[r2SCAN+U] Ba2SrFe2O6 (I4/mmm, #139): average QTAIM charge of Ba = 1.53 e, average QTAIM charge of Sr = 1.60 e, average QTAIM charge of Fe = 1.76 e, average QTAIM charge of O = -1.36 e
[r2SCAN meta-GGA] La12Si5Bi (Immm, #71): average QTAIM charge of La = 0.85 e, average QTAIM charge of Si = -1.67 e, average QTAIM charge of Bi = -1.80 e
[r2SCAN meta-GGA] CaMg3Ga (P2_1/m, #11): average QTAIM charge of Ca = 1.29 e, average QTAIM charge of Mg = 0.72 e, average QTAIM charge of Ga = -3.46 e
[r2SCAN meta-GGA] Cs4NaU3O12 (Im-3m, #229): average QTAIM charge of Cs = 0.86 e, average QTAIM charge of Na = 0.91 e, average QTAIM charge of U = 2.97 e, average QTAIM charge of O = -1.10 e
[r2SCAN meta-GGA] HfZrMo4 (F-43m, #216): average QTAIM charge of Hf = 1.39 e, average QTAIM charge of Zr = 1.44 e, average QTAIM charge of Mo = -0.71 e
[r2SCAN meta-GGA] Sr2AgBiO6 (P21/c): average QTAIM charge of Ag = 1.17 e, average QTAIM charge of Sr = 1.63 e, average QTAIM charge of Bi = 2.54 e, average QTAIM charge of O = -1.16 e
[r2SCAN meta-GGA] TiPd4Au2 (C2/m, #12): average QTAIM charge of Ti = 1.61 e, average QTAIM charge of Pd = -0.27 e, average QTAIM charge of Au = -0.26 e
[r2SCAN meta-GGA] BaFe2Ga3 (Cmcm, #63): average QTAIM charge of Ba = 1.14 e, average QTAIM charge of Fe = -0.02 e, average QTAIM charge of Ga = -0.37 e
[r2SCAN meta-GGA] LiPd2Au5 (I4/mmm, #139): average QTAIM charge of Li = 0.88 e, average QTAIM charge of Pd = 0.05 e, average QTAIM charge of Au = -0.19 e
[r2SCAN meta-GGA] LaRh2GaSi (P4/nmm, #129): average QTAIM charge of La = 1.59 e, average QTAIM charge of Rh = -1.08 e, average QTAIM charge of Ga = 0.18 e, average QTAIM charge of Si = 0.38 e
[r2SCAN meta-GGA] HoPt2Si (Pnma): average QTAIM charge of Ho = 1.74 e, average QTAIM charge of Pt = -1.21 e, average QTAIM charge of Si = 0.69 e
[r2SCAN meta-GGA] Co3GaSn5 (C2/m, #12): average QTAIM charge of Co = -0.55 e, average QTAIM charge of Ga = 0.22 e, average QTAIM charge of Sn = 0.28 e
[r2SCAN+rVV10] C2H2F5N3S (P2_1/c, #14): average QTAIM charge of C = 0.45 e, average QTAIM charge of H = 0.36 e, average QTAIM charge of N = -0.51 e, average QTAIM charge of S = 3.37 e, average QTAIM charge of F = -0.69 e
[r2SCAN meta-GGA] Y2Pd4AlGe3 (P-4m2, #115): average QTAIM charge of Y = 1.78 e, average QTAIM charge of Pd = -1.17 e, average QTAIM charge of Al = 1.64 e, average QTAIM charge of Ge = -0.17 e
[r2SCAN meta-GGA] Sr2NiIrZn6 (R-3m, #166): average QTAIM charge of Sr = 1.41 e, average QTAIM charge of Ni = -0.72 e, average QTAIM charge of Ir = -1.52 e, average QTAIM charge of Zn = -0.10 e
[r2SCAN meta-GGA] TiW (P2_1/m, #11): average QTAIM charge of Ti = 1.03 e, average QTAIM charge of W = -1.03 e
[r2SCAN meta-GGA] SrAgAu2Zn (I-4m2, #119): average QTAIM charge of Sr = 1.46 e, average QTAIM charge of Ag = -0.07 e, average QTAIM charge of Au = -0.87 e, average QTAIM charge of Zn = 0.35 e
[r2SCAN meta-GGA] Zr5Pb3Te (P6_3/mcm, #193): average QTAIM charge of Zr = 1.12 e, average QTAIM charge of Pb = -1.49 e, average QTAIM charge of Te = -1.13 e
[r2SCAN meta-GGA] EuSn (Cmcm, #63): average QTAIM charge of Eu = 1.23 e, average QTAIM charge of Sn = -1.23 e
[r2SCAN meta-GGA] Sr2MnRh4As3 (P-4m2, #115): average QTAIM charge of Sr = 1.38 e, average QTAIM charge of Mn = 0.70 e, average QTAIM charge of Rh = -0.59 e, average QTAIM charge of As = -0.37 e
[r2SCAN meta-GGA] Sr8PtAu2 (C2/m, #12): average QTAIM charge of Sr = 0.97 e, average QTAIM charge of Pt = -2.77 e, average QTAIM charge of Au = -2.48 e
[r2SCAN+U] MgMnGe2O6 (P21/c): average QTAIM charge of Mg = 1.77 e, average QTAIM charge of Mn = 1.57 e, average QTAIM charge of Ge = 2.46 e, average QTAIM charge of O = -1.38 e
[r2SCAN meta-GGA] Ta5Al3C (P6_3/mcm, #193): average QTAIM charge of Ta = 0.47 e, average QTAIM charge of Al = -0.15 e, average QTAIM charge of C = -1.88 e
[r2SCAN meta-GGA] ZrTaAl (Imma, #74): average QTAIM charge of Zr = 1.21 e, average QTAIM charge of Ta = -0.95 e, average QTAIM charge of Al = -0.26 e
[r2SCAN meta-GGA] Ti4CrCo10Ge5 (R-3m, #166): average QTAIM charge of Ti = 1.36 e, average QTAIM charge of Cr = 0.77 e, average QTAIM charge of Co = -0.45 e, average QTAIM charge of Ge = -0.34 e
[r2SCAN meta-GGA] Mn2FeInC (P4/mmm, #123): average QTAIM charge of Mn = 0.72 e, average QTAIM charge of Fe = 0.40 e, average QTAIM charge of In = -0.20 e, average QTAIM charge of C = -1.63 e
[r2SCAN+rVV10] Cs3GaS3 (C2/m, #12): average QTAIM charge of Cs = 0.79 e, average QTAIM charge of Ga = 1.27 e, average QTAIM charge of S = -1.21 e
[r2SCAN+U] BaZnMoF7 (P21/c): average QTAIM charge of Ba = 1.77 e, average QTAIM charge of Zn = 1.51 e, average QTAIM charge of Mo = 2.16 e, average QTAIM charge of F = -0.78 e
[r2SCAN meta-GGA] TlBa7(BO3)6 (R-3, #148): average QTAIM charge of Tl = 1.65 e, average QTAIM charge of Ba = 1.64 e, average QTAIM charge of B = 2.39 e, average QTAIM charge of O = -1.52 e
[r2SCAN+U] Li4PbMnO6 (C2, #5): average QTAIM charge of Li = 0.90 e, average QTAIM charge of Pb = 2.08 e, average QTAIM charge of Mn = 1.98 e, average QTAIM charge of O = -1.28 e
[r2SCAN+rVV10] Pt2IrSe6 (C2/m, #12): average QTAIM charge of Pt = 0.16 e, average QTAIM charge of Ir = 0.26 e, average QTAIM charge of Se = -0.10 e
[r2SCAN meta-GGA] Mg2CuN (Cmcm, #63): average QTAIM charge of Mg = 1.65 e, average QTAIM charge of Cu = -0.88 e, average QTAIM charge of N = -2.42 e